First-principles data

According to GGA-PBEsol, In4Ga2N3As3 in P-4m2 has a volume per atom of 20 Å^3/atom.
According to r2SCANh, La<sub>2</sub>MoO<sub>6</sub> in No. 121 (3 GPa) has an absorption edge at α = 10 μm⁻¹ of 5.285 eV, a R at 589 nm of 12.06 %, a refractive index at 589 nm of 2.064, an optical constant k at λ = 589 nm of 0.000, a refractive index at 193 nm of 2.155 and an optical constant k at λ = 193 nm of 0.499.
At the SOGGA level, Sb6TeSe3 in Pm (+1.2% biaxial strain in the (100) plane) shows a mean density of states in a window of roughly ±0.2 eV centred on E<sub>F</sub> of 0.423 states/eV per atom, a strain energy of 1.301 meV per atom and an avg. in-plane stress (+ = tension) of 0.888 GPa.
According to MACE-MPA-0 (machine-learned potential), hexagonal triuranium octaoxide has an energy relative to the Cmmm phase of -0.47 meV per atom.
According to r2SCAN+rVV10, MgCN2 in R-3m has a directionally averaged hole effective mass (harmonic mean) of 1.146 m0.
According to r²SCAN, Hf3Mn4Al in R-3m has a mean density of states in a window of roughly ±0.2 eV centred on E<sub>F</sub> of 0.598 states/eV per atom, an electron spin polarization in an energy window around E<sub>F</sub> of -38.39 %, a G<sub>VRH</sub> of 56.17 GPa, an E<sub>Hill</sub> of 146.6 GPa, a single-crystal elastic constant C11 of 202.4 GPa and a single-crystal elastic constant C12 of 91.88 GPa.
At the GGA-PBEsol level, Ta<sub>5</sub>W<sub>2</sub> in No. 12 (-0.5% equibiaxial strain in (001)) shows a volume per atom of 17 Å^3/atom.
At the rVV10 level, MnFe<sub>4</sub>Co<sub>2</sub>Pd in No. 139 shows a mean density of states in a window of roughly ±0.2 eV centred on E<sub>F</sub> of 0.853 states/eV per atom, an electron spin polarization in an energy window around E<sub>F</sub> of -32.25 %, a highest spin magnetic moment among all atomic sites of 2.793 μ_B and an atomic orbital magnetic moment (most magnetic element) of 0.059 μ_B.
According to PET-OMat-S (machine-learned potential), antiperovskite Sc<sub>3</sub>TlC has a G<sub>VRH</sub> of 80.61 GPa, an E<sub>Hill</sub> of 188.1 GPa, a single-crystal elastic constant C11 of 202.3 GPa, a single-crystal elastic constant C12 of 39.90 GPa, a single-crystal elastic constant C44 of 80.21 GPa and a VRH Poisson's ratio of 0.167.
According to GGA-PBEsol, Hf<sub>2</sub>Pd<sub>3</sub>Au<sub>4</sub> in No. 12 has a volume per atom of 17 Å^3/atom.
According to r2SCAN+rVV10, TiSn<sub>2</sub>Pt<sub>2</sub>Se<sub>10</sub> in No. 156 (uniaxial strain ∥ [1-100]: +2.4%) has a mean strain normal to the load axis of -0.895 %.
At the Stillinger-Weber (force field) level, ordered HgSe<sub>0.125</sub>Te<sub>0.875</sub> in No. 25 shows a volume per atom of 33 Å^3/atom.
According to GGA-PBEsol, Sn4SO7 in R3 has a calculated density of 7.119 g/cm³, a mean NN distance of 2.118 Å, a cell parameter a of 7.577 Å, a cell length c of 8.711 Å and an average nearest-neighbor distance at the 7-coordinate Sn site of 2.244 Å.
At the GGA-PBEsol level, CuIn<sub>4</sub>AlO<sub>8</sub> in No. 216 (remark: doubtful: the average over energy may be far from the value at the Fermi level itself, and can even change the other way) shows an electron spin polarization in an energy window around E<sub>F</sub> of -22.25 %.
At the r2SCAN+D3(BJ) level, C<sub>10</sub>H<sub>6</sub>B<sub>2</sub>F<sub>4</sub>N<sub>4</sub> in No. 12 (2 GPa) shows a lowest zone-centre optic mode frequency (negative when imaginary) of 83.63 cm^-1.
At the MEAM (force field) level, Fe<sub>2</sub>Co in No. 139 shows a G<sub>VRH</sub> of 85.35 GPa, an E<sub>Hill</sub> of 224.4 GPa, a VRH Poisson's ratio of 0.314, a polycrystalline P-wave velocity of 6.235 km s⁻¹, a transverse acoustic velocity v<sub>T</sub> in polycrystalline form of 3.244 km s⁻¹ and a Debye temperature (elastic) of 476.8 K.